Q: What does vdW-DF2 give for 1,2,4-triazole adsorbed on bare Co(0001) (molecular adsorbate, areal density 1.19 nm⁻²)?
A: The min. d(N–Co), adsorbate N to surface Co is 2.10 Å.